Computed values

TASK predicts that hcp Ti(10-11) (19.8 Å thin film) has a density of states within about 0.2 eV of the Fermi level of 1.002 states/eV per atom.
HSE06 gives the (001) surface of CsInBr2 [C2/c] (10.0 Å film) a computed smallest direct gap of 2.981 eV.
r2SCAN gives BeZn3S4 [P-43m, no. 215] a formation energy of -1.0 eV per atom.
PBEsol predicts that Pt2Ni3Pd3Ge4Si4 [I4mm, no. 107] has a volume of 14 Å³ per atom.
HSE03 gives V3WMo4 [P4/mmm, no. 123] a density of states within about 0.4 eV of the Fermi level of 0.527 states/eV per atom.
PBEsol gives a neutral H interstitial in AgTl2AsSe4 [P1] (32-atom cell) a computed widest gap near the Fermi level of 0.524 eV and a computed gap between filled and empty levels of 0.000 eV.
AM05 gives Mg substituting for Zn in CrRu2Zn [P4/mmm] (12.5% Mg) a density of states within about 0.4 eV of the Fermi level of 0.895 states/eV per atom and a largest spin moment on one atom of 0.005 μB.
HSE06 gives a Ge_Si center in HfTa2WSi2 [Fmm2, no. 42] (1/12 substitution) a density of states within about 0.4 eV of the Fermi level of 0.445 states/eV per atom.